Computed values

Task: estimate the r²SCAN result for an excess Ag atom in non-crystalline SiO₂ (charge state 0, ground-state site in each structural model, averaged over models) (remark: this method missed its lab check; a learned potential made the glass).
Answer: d_NN of Ag 3.21 Å

Q: What does PBEsol give for Ag_Mo at a ⟨100⟩-type edge dislocation in cubic Mo (Im3̄m) (Burgers vector b = ⟨100⟩, ξ = ⟨011⟩, glide on (011), linear defect density of 1 per 8.9 Å)?
A: The nearest-neighbor distance of Ag in the bulk is 2.77 Å and the Löwdin atomic charge on Ag (bulk) is 0.56 e.

Q: What does PBEsol give for Ag on Nb's site at the 1/2⟨111⟩ edge dislocation in Nb (Im-3m) (Burgers vector 1/2⟨111⟩, line along ⟨112⟩, glide plane (110), one defect per 8.0 Å of line)?
A: The nearest-neighbor distance of Ag in the bulk is 2.87 Å and the Löwdin atomic charge on Ag (bulk) is 0.60 e.

Q: What does PBEsol give for silver replacing tungsten at the pure screw (1/2)⟨111⟩ dislocation in cubic W (Im3̄m) (Burgers vector b = 1/2⟨111⟩, ξ = ⟨111⟩, linear defect density of 1 per 8.2 Å)?
A: The nearest-neighbor distance of Ag in the bulk is 2.77 Å and the Löwdin atomic charge on Ag (bulk) is 0.62 e.

Q: What does PBEsol give for Cu-site Ag impurity at the 60° dislocation (b = 1/2⟨110⟩) in cubic Cu (Fm3̄m) (Burgers vector b = 1/2⟨110⟩, ξ = ⟨110⟩, glide on (111), linear defect density of 1 per 7.6 Å)?
A: The nearest-neighbor distance of Ag at the dislocation core is 2.53 Å, the q_Löwdin(Ag) at the dislocation core is 0.20 e, the separation between the most favourable binding site and the centre of the dislocation core is 3.5 Å and the excess Voronoi volume of its most stable site in the clean dislocation core is 5.9 %.

Task: estimate the PBEsol result for substitutional Ag (Al site) at the 1/2⟨110⟩ dislocation of edge character in cubic Al (Fm3̄m) (Burgers vector b = 1/2⟨110⟩, ξ = ⟨112⟩, glide on (111), linear defect density of 1 per 9.8 Å).
Answer: nearest-neighbor distance of Ag at the dislocation core 2.67 Å, q_Löwdin(Ag) at the dislocation core 0.83 e, separation between the most favourable binding site and the centre of the dislocation core 4.7 Å and excess Voronoi volume of its most stable site in the clean dislocation core -1.9 %

Q: What does PBEsol give for Ir-site Ag impurity at the 60° dislocation (b = 1/2⟨110⟩) in cubic Ir (Fm3̄m) (Burgers vector b = 1/2⟨110⟩, ξ = ⟨110⟩, glide on (111), linear defect density of 1 per 8.1 Å)?
A: The nearest-neighbor distance of Ag in the bulk is 2.74 Å and the Löwdin atomic charge on Ag (bulk) is 0.51 e.

Q: What does PBEsol give for substitutional Ag on the Ti site at a prismatic ⟨a⟩ edge dislocation in hexagonal Ti (P6₃/mmc) (Burgers vector b = 1/3⟨11-20⟩, dislocation line ∥ [0001], glide plane (11̄00), defect spacing along the line 9.2 Å)?
A: The nearest-neighbor distance of Ag at the dislocation core is 2.61 Å, the q_Löwdin(Ag) at the dislocation core is 0.44 e, the separation between the most favourable binding site and the centre of the dislocation core is 1.3 Å and the excess Voronoi volume of its most stable site in the clean dislocation core is -4.4 %.